First-principles data

According to LDA, dual cation-doped m-ZrO$_{2}$ (P21/c) with Al on 6.25% and Si on 3.12% of cation sites and charge-compensating vacancies on 1.56% of O sites (cell and ions relaxed to zero stress, single Zr$_{29}$Al$_{2}$SiO$_{63}$ SQS cell) (remark: not checked against measurements) has a direction-averaged optical permittivity of 5.09.
According to ωB97M-V//r2SCAN+rVV10, the reaction Co(NH3)* + NH3(g) → Co(NH3)2* at a top Co atom (originally bonded to 5 Cl) on CoCl$_{2}$ surface with (10$\bar{1}$4) orientation (lateral cell area of 1.49 nm²) (remark: not checked against measurements) has a ΔE of ligand uptake of -0.74 eV.
At the HSE06-D3//r2SCAN+rVV10 level, GaEt3 adsorbed on bare α-Al2O3(0001) (molecularly adsorbed at 0.73 per nm²) (remark: not checked against measurements; at best metastable, as a reacted form is lower in r2SCAN+rVV10) shows a binding energy to the surface (negative if bound) of -2.37 eV.
At the ωB97X-D3(BJ) level, the gas-phase ligand exchange SiHCl3 + SiH3N(CH3)2 → SiCl3N(CH3)2 + SiH4 shows a reaction entropy change ΔS at 298 K and a pressure of 1 bar of -22.0 J/(mol K) and a vibrational zero-point term in Δ$_{r}$H of -4.1 kJ mol⁻¹.